Calculated properties

* SnGeSb4Te8 (space group P2/m): DFT (PBE) average DOS within approximately ±0.4 eV of the Fermi level 0.434 states/eV per atom
* Sr3Ru2SnO9 (space group Cmmm), +0.75% biaxial strain in the (001) plane: DFT (PBEsol) average DOS within approximately ±0.4 eV of the Fermi level 0.367 states/eV per atom, spin polarization near the Fermi level -12.05 %, max. atomic spin moment ms 1.309 μB